Computed values

Ir₃O₆Rb (space group C2/m) by MS-B86bl → calculated band-gap energy 0.00 eV
AgCu₂LiSe₄Zr (space group P-42m), sheared by +3% between the [001] and [100] axes by GLLB-SC → calculated band-gap energy 2.58 eV
BiSc₅Se₄ (space group Immm) by hybrid DFT (HSE06) → calculated band-gap energy 0.00 eV
Ge₂Sn₃ (space group Cm), sheared by +1.2% between the [100] and [010] axes by TM → calculated band-gap energy 0.00 eV
AgAuHg₄Zr₂ (space group Amm2) by DFT (PBEsol) → calculated band-gap energy 0.00 eV
OSeSn (space group P3m1) by r2SCAN+D3(BJ) → calculated band-gap energy 0.00 eV
C4H8N10O8 (space group P-1), +1.5% biaxial strain in the (001) plane by rVV10 → calculated band-gap energy 2.50 eV
FMg₆NSi₂ (space group Fm-3m), +1.6% (111) biaxial strain, out-of-plane dimension fixed by DFT (LDA) → calculated band-gap energy 0.00 eV
wurtzite-kesterite Ag₂S₄SiZn, -1.5% axial strain in the [010] direction by hybrid DFT (HSE06) → calculated band-gap energy 2.96 eV; vs measured: unstrained Ag2S4SiZn (Pc): optical gap 3.28 eV
MoGa6 (space group Fm-3m) by DFT (LDA) → calculated band-gap energy 0.00 eV
Cu₂GeS₂Te (space group Imm2) by hybrid DFT (HSE06) → calculated band-gap energy 1.13 eV
Ru9Ni (space group P-6m2) by DFT (LDA) → calculated band-gap energy 0.00 eV
Cu6SnMoS8 (space group F-43m) by DFT (r2SCAN) → calculated band-gap energy 0.84 eV
CoI3 (space group C2/m) by PBEsol+DMFT → calculated band-gap energy 0.55 eV
FePt₇Si₂ (space group I4/mmm) by PBEsol+DMFT → calculated band-gap energy 0.00 eV
F₆HfNa₂ (space group P-31m) by WC+SOC → calculated band-gap energy 7.54 eV
4Hb-S₂Ta, +1.5% (0001) biaxial strain, out-of-plane dimension fixed by HSE06+D3(BJ) → calculated band-gap energy 0.00 eV
AsCF₅N₂OS₂ (space group P2₁/c) by HSE06+D3 → calculated band-gap energy 4.08 eV
Sn2LaTaO6 (space group R-3) by DD-r2SCANH → calculated band-gap energy 4.07 eV
BiGd₂O₂ (space group I4/mmm) by MVS → calculated band-gap energy 0.00 eV
MgHgZn2TeSe3 (space group Cm), +3% biaxial strain in the (001) plane by HSE12s → calculated band-gap energy 1.80 eV
Cd2Hg2S3Te (space group Pmmm) by SCAN → calculated band-gap energy 0.00 eV
SnSi5 (space group C222), on the lattice of GeSi5 by PBEsol0 → calculated band-gap energy 1.26 eV
RbSrCl3 (space group R-3) by PBEsol+D3 → calculated band-gap energy 5.41 eV
MoSe₃ (space group Cmcm) by hybrid DFT (HSE06) → calculated band-gap energy 0.00 eV
PtS2Cl6 (space group P-1) by B3PW91 → calculated band-gap energy 3.44 eV
PdRu (space group P-3m1) by r2SCAN+SOC → calculated band-gap energy 0.00 eV
AlGaHfMgO₆ (space group R3) by DFT (r2SCAN) → calculated band-gap energy 5.44 eV
Cl₆KRbZr (space group I-4) by LAK → calculated band-gap energy 4.15 eV
Br₄PbRb₂ (space group C2/m) by SCAN → calculated band-gap energy 3.16 eV
CrMn₈ (space group I4/mmm), lattice fixed to that of V₈Cr by MS1 (remark: doubtful) → calculated band-gap energy 0.00 eV
Cl₆K₂ScTl (space group R3), ordering with R3 symmetry, 20% of pairs unlike by PBE0-1/3 → calculated band-gap energy 6.47 eV